Within r2SCAN+rVV10, a Pca2_1 HfO2 (011) slab in vacuum (8 cation layers) (polar axis c, with 1 × (F⁻ added on the positive face and O replaced by F on the negative face) per 37 Å² cell) (remark: not checked against measurements) is found to have a mean nearest-neighbor cation–anion distance in cation layer 1 from the polarization's positive face of 2.066 Å, a mean nearest-neighbor cation–anion distance in cation layer 2 from the polarization's positive face of 2.126 Å, a mean nearest-neighbor cation–anion distance in cation layer 3 from the polarization's positive face of 2.134 Å, a mean nearest-neighbor cation–anion distance in cation layer 4 from the polarization's positive face of 2.131 Å, a mean nearest-neighbor cation–anion distance in cation layer 5 from the polarization's positive face of 2.130 Å and a mean nearest-neighbor cation–anion distance in cation layer 6 from the polarization's positive face of 2.129 Å.
Within r2SCAN with semicore states, an In atom (bonded to 5 O at 2.11 to 2.29 Å) in amorphous InGaZnO4 of low density (4.75 g/cm³) (defect-free, quenched sample 1) (remark: such values missed their lab check, which had only other elements; a learned potential made the glass; the sign means little, as η is near 1) is found to have a C_Q(¹¹⁵In) of -336 MHz.
XeF2 adsorbed on α-quartz SiO2(0001) with 9.7 geminal silanols per nm² (coverage 0.70 per nm², intact) was studied in RPBE-D3//r2SCAN+rVV10 (remark: the same calculation in r2SCAN+rVV10 missed its lab check), where its adsorption energy E_ads (negative = exothermic) equals -0.23 eV.
Within HSE06, the (Sn_{Si} + S_{Si}) complex in diamond cubic silicon (Fd-3m) (net spin 0 μB at charge +2 and 1 μB at charge +1) (remark: other motions may carry the capture; such barriers missed their lab check, and real ones can be far lower) is found to have an electron capture barrier from Marcus theory (initial charge state +2) of 1.91 eV.
the gas-phase ion-pair formation e⁻ + Si(OH)2(OMe)2 → Si(OH)(OMe)2⁺ + OH⁻ + e⁻ was studied in r2SCAN-D4//ωB97X-D3(BJ) (remark: not checked against measurements), where its thermochemical threshold at 0 K equals 10.41 eV.
Within harmonic transition-state theory on optB88-vdW//rev-vdW-DF2, decomposition of adsorbed CHCHCCHCH to adsorbed CHCHC and adsorbed C2H2 on the Mo(110) surface (remark: the same calculation in rev-vdW-DF2 missed its lab check on barriers) is found to have a log10(k_1/s⁻¹), forward step, T = 200 °C of 6.4, a log10(k_1/s⁻¹), forward step, T = 300 °C of 7.6, a log10(k_1/s⁻¹), forward step, T = 400 °C of 8.4 and a log10 of the site-normalized backward rate constant in s⁻¹ at unit coverages, 300 °C of 1.0.
the gas-phase reaction RuCpEt(CO)2 → RuEt(CO)2 + Cp was studied in a collision-limit estimate on ωB97M-V//PBE0-D3(BJ) (remark: not checked against measurements; unsure, as CCSD(T) disagrees), where its log10 of an upper bound on the high-pressure rate constant in s⁻¹ at 200 °C equals -20.1, its log10 of an upper bound on the high-pressure rate constant in s⁻¹ at 300 °C equals -13.0 and its log10 of an upper bound on the high-pressure rate constant in s⁻¹ at 400 °C equals -8.0.
Mo(HCl)NCl4 adsorbed on the Mo/N-terminated (001) surface of β-Mo2N was studied in optB88-vdW//rev-vdW-DF2 (remark: the same calculation in rev-vdW-DF2 missed its lab check), where its formation energy referenced to solid Mo and gas-phase HCl, NH3 and H2 equals -6.49 eV.